a-In–Ga–Zn–O with cation ratio In:Ga:Zn = 5:1:3, Ga atom (bonded to 4 O; 3.06 Å from the defect) at interstitial H (charge -1; as H on metal; nearest metals Zn at 1.7 Å, Ga at 1.7 Å, Zn at 2.8 Å, Zn at 2.9 Å and Ga at 3.1 Å) / LAK on r2SCAN geometries (remark: such values missed their lab check; a learned potential made the glass; usually not the lowest form at this charge; includes a lasting rearrangement of the glass) / ⁷¹Ga quadrupole coupling C_Q (eQV_zz/h): -10.0 MHz
gas-phase dissociative electron attachment e⁻ + AlMe(OH) → AlMe + OH⁻ / PBE0-D3(BJ)//ωB97X-D3(BJ) (remark: not checked against measurements) / thermochemical reaction threshold ΔE(0 K): 2.39 eV
isolated neutral In–Pt diatomic system, lowest-lying state found, measured from the free-atom dissociation limit / scalar-relativistic PBE0 (remark: not checked against measurements) / interaction energy at a separation of 0.9 Å: 478.7 eV / interaction energy at a separation of 1 Å: 303.3 eV
the aqueous equilibrium [SnCl2(H2O)2] + Cl⁻ ⇌ [SnCl3]⁻ + 2 H2O / r2SCAN-D4/SMD//B3LYP-D4 with no outer waters (remark: the same calculation in ωB97M-V/SMD missed its lab check; the method's mean absolute error on like measurements is 8.8 log units) / log stability constant (log₁₀ K) at 25 °C: 9.9
bare Ru(0001), reaction Hf(NMe2)4 → C8H23HfN4* + H* (by C-H scission; Hf(NMe2)4 = tetrakis(dimethylamido)hafnium) at a full inhibitor layer of HCOOH (bound by HCOOH → CHO2* + ½ H2; 7.6 per nm²), less one molecule per cell,, 1.57 nm² cell, gas at 10 Pa / transition-state theory on rev-vdW-DF2//r2SCAN+rVV10 (remark: not checked against measurements; the inhibitors move aside, over an unknown barrier; with estimated vibrations) / Arrhenius E_a of the reaction from the adsorbed state at 250 °C: 0.37 eV / common logarithm of the forward reaction rate coefficient (per second, from the adsorbed state) at 250 °C: 5.1 / log10 of the backward rate constant (s⁻¹) at 250 °C: 7.1 / log10 of the reaction probability at 250 °C: -7.7
Ta(CH3)3Cl* + AlH(CH3)2Cl* → TaH(CH3)3Cl* + Al(CH3)2Cl* on Al3Ta(110) (Al termination) / optB88-vdW//rev-vdW-DF2 (remark: the same calculation in rev-vdW-DF2 missed its lab check) / barrier height from the separately adsorbed reactants: 0.98 eV
borophosphosilicate glass (Si28B6P4O75, B:P:Si = 3:2:14), reaction B-O + H2O → B-OH + H-O of one molecule with one B-O bond, at a representative 1.37 Å B–O bond, attacked B coordinated by 3 O, leaving O by 1 B and 1 Si, B–O–Si angle 138° / PBE0-D3(BJ) on r2SCAN+rVV10 geometries (remark: the glass is a bond-switching model) / theoretical electronic gap of the cell at k = 0 before the gas molecule enters: 7.73 eV / theoretical band gap E_g of the simulation cell (Γ point, pre-reactive complex): 7.72 eV / theoretical HOMO–LUMO gap of the transition-state cell at Γ: 7.75 eV / theoretical zone-centre energy gap of the cell at the product geometry: 7.83 eV
zinc-blende SiC (3C, F-43m) with 6.25% Sn substitution on the Si sublattice (3.0×10²¹ dopants/cm³), periodically repeated neutral dopants, lattice constants fixed at the undoped r2SCAN values, no SOC / r2SCAN (remark: not checked against measurements) / theoretical E_g (undoped host): 1.720 eV / theoretical E_g between filled and empty bands (doped supercell, sampled k-points): 1.731 eV
gas-phase dissociation MoMeCl → MoCl + CH3 / CCSD(T)//ωB97X-D3(BJ) (remark: not checked against measurements) / ΔE_diss(0 K): 2.31 eV
1T-TiS2 monolayer, free-standing, with adjacent upper-face and lower-face S vacancies at minimum separation and one Ta atom / rev-vdW-DF2 on r2SCAN+rVV10 geometries (remark: the same calculation in r2SCAN+rVV10 missed its lab check; includes a lasting relaxation of the sheet; the empty opening is metastable; a lower state that displaces an atom of the sheet isn't counted) / depth of the deepest binding site below the free-atom energy (positive if bound): 7.09 eV / energy of the lowest-energy site referenced to the adatom on the pristine sheet: -0.35 eV
Al2Y (Fd-3m), antisite Al on the Y sublattice (AlY) / r2SCAN + dilute-defect thermodynamics with r2SCAN vibrations (remark: not checked against measurements) / log10 c_eq (per lattice site) at 400 °C, stoichiometric composition: -12.5 / base-10 logarithm of the equilibrium number of defects per lattice site at 400 °C in off-stoichiometric material with 0.2 at.% excess aluminum: -2.7 / base-10 logarithm of the equilibrium number of defects per lattice site at 400 °C in off-stoichiometric material with 0.2 at.% excess yttrium: -23.1
β-Si3N4(0001) with 6.0 Si-H and 6.0 NH per nm² and adsorbed HfCl4, undissociated, 0.67 molecules/nm² / r2SCAN+rVV10 / shortest Hf-H bond length between adsorbate and surface: 2.27 Å / smallest H-acceptor separation among surface-donated N-H···Cl hydrogen bonds: 2.56 Å / largest Δr(Hf–Cl) upon adsorption: 0.051 Å
a-In–Ga–Zn–O with cation ratio In:Ga:Zn = 1:3:6, In atom (neighbours O at 2.10, 2.13, 2.17, 2.18 and 2.20 Å; nearest metal Ga at 3.06 Å; 5.06 Å from the defect) at an O vacancy (charge +1; the missing O was bonded to 1 Ga and 2 Zn; nearest metals Zn at 1.8 Å, Ga at 1.8 Å, Ga at 2.8 Å, Zn at 2.9 Å and Zn at 3.4 Å) / r2SCAN (remark: a learned potential made the glass; it may ionize in a larger cell; this form is never the stable one in HSE06) / N_s↑ − N_s↓ in the atom's PAW sphere: 0.004 electrons / p-orbital spin population in the atom's PAW sphere: 0.001 electrons / on-site d spin population (PAW sphere): 0.000 electrons
CoCl2(10-14), reaction Co* + 2 Cl* + 2 C2H6(g) → Co vacancy + Co(C2H5)2(g) + 2 HCl(g) at a top Co atom (originally bonded to 5 Cl), 1.49 nm² cell / rev-vdW-DF2//r2SCAN+rVV10 (remark: r2SCAN+rVV10 missed its lab check on which materials etch; another spin state is close in energy) / ΔE_rxn per atom removed (overall reaction): 5.34 eV
N on O's site near the interface of amorphous Al2O3 on amorphous InGaZnO4, 2.7 Å into the amorphous InGaZnO4 from interface 2 / HSE06 (remark: one site in one model; the glass itself may hold the carrier; includes a wider rearrangement of the stack; this method missed its lab check) / ε(+2/-1) − E_VBM, a-InGaZnO4: 2.03 eV
Mg-substituted polar orthorhombic Hf0.5Zr0.5O2 with Mg on 3.12% of cation sites and 1.56% of the O sites vacant to compensate it, (111)-oriented film, ε = +2% (biaxial), one Zr16Hf15MgO63 special quasirandom structure, monodomain, x1 along the long cell axis, x3 along P referenced to fluorite / PBEsol (remark: not checked against measurements) / elastic constant C44: 71 GPa / elastic constant C55: 59 GPa / elastic constant C66: 97 GPa
hydroxyl-terminated α-Al2O3(0001) at a bridging OH coverage of 15.3 nm⁻², surface O atom (bonded to H and 2 Al, and to Hf of the adsorbate; donating 2 H bonds to O; level with the adsorbate-free surface's top heavy atom) beside the adsorbed product of the step O-H* + O-Hf(OH)3* → (O)2Hf(OH)2* + H2O (earlier: HfCl4 binds at O-H and loses Cl as HCl, then H2O replaces the grafted group's Cl with OH, releasing HCl (three times)), adsorbate coverage of 0.73 per nm² / r2SCAN ΔSCF on r2SCAN+rVV10 geometries (remark: its lab check passed, but had no case like this; the product may have lower forms) / O 1s core ionization energy (relative to the vacuum level of the surface with no adsorbate, calibrated using one experimental peak): 535.86 eV / O 1s relative binding energy (substrate line set to zero): 1.62 eV / initial-state term of ΔE_B(O 1s) relative to the substrate line: 1.00 eV / final-state (screening) contribution to the O 1s binding energy shift from the substrate line: 0.62 eV
gas-phase dissociative electron attachment e⁻ + BCl(OiPr) → BCl⁻ + OiPr / CCSD(T)//ωB97X-D3(BJ) (remark: not checked against measurements) / thermochemical reaction threshold ΔE(0 K): 4.26 eV
a-In–Ga–Zn–O with cation ratio In:Ga:Zn = 1:3:2, O atom (neighbours Ga at 1.90 Å (which has 5 O), Ga at 1.94 Å (4 O), Zn at 2.18 Å (4 O), In at 2.25 Å (5 O); 1.91 Å from the defect) at an O vacancy (charge +2; the missing O was bonded to 3 Ga; nearest metals Ga at 1.9 Å, Ga at 1.9 Å, Ga at 2.4 Å, Zn at 2.7 Å and Zn at 3.1 Å), broadening of 1 eV, energy axis shifted so the ZnO peak matches experiment / r2SCAN with half a core hole (remark: not checked against measurements; a learned potential made the glass) / O K-edge absorption intensity at the top of peak 1 of 2 (as a cross section): 1.37 Mb / peak absorption cross section at the oxygen K edge (2nd peak out of 2): 1.02 Mb
CH3-functionalized Si(111) surface with one group bonded to each top-layer Si, band of the antisymmetric deformation of CH3 bonded to Si (18 modes per cell), 1.2 nm² supercell / rev-vdW-DF2 (remark: not checked against measurements) / out-of-plane IR intensity per cell: 0.6 km/mol
amorphous In-Zn oxide (In:Zn = 1:1), Zn atom (bonded to 4 O; 2.49 Å from the defect) at interstitial H (charge +1; as a hydroxyl; nearest metals Zn at 2.5 Å, Zn at 2.5 Å, In at 2.8 Å, In at 2.9 Å and In at 3.1 Å) / LAK on r2SCAN geometries (remark: such values missed their lab check; a learned potential made the glass) / zinc-67 quadrupolar coupling C_Q: 20.7 MHz
wurtzite AlN doped with 33.3% Lu on the cation sites, (0001) epitaxial film, -1% biaxial strain, alloy modeled by one Al32Lu16N48 SQS / r2SCAN+rVV10 (remark: this method missed its lab check) / electromechanical coupling coefficient k_t²: 12.2 %
polar orthorhombic HfO2 with Ti substituting for 12.5% of the cations, (001)-oriented film, ε = +2% (biaxial), one Hf28Ti4O64 special quasirandom structure, monodomain, x1 along the long cell axis, x3 along P referenced to fluorite / LDA (remark: not checked against measurements) / piezoelectric tensor component e33: -2.75 C/m² / piezoelectric tensor component e31: -4.33 C/m² / piezoelectric tensor component e32: -2.71 C/m² / piezoelectric tensor component e15: -0.70 C/m² / piezoelectric tensor component e24: 0.45 C/m²
thermal ALD of Ir on Ir(211) from IrCp(CO)2, then H2O, doses: 10 Pa for 2 s then 100 Pa for 10 s, with 5 s purges / a mean-field microkinetic model on RPBE//rev-vdW-DF2 (worse than guessing on published processes) (remark: this model missed its lab check; every site acts as a step edge in the model; the precursor already loosens a ligand as it lands; the model has no sink for the precursor's carbon, so any that stays limits growth) / ALD window lower temperature limit, 50–400 °C scan: 325 °C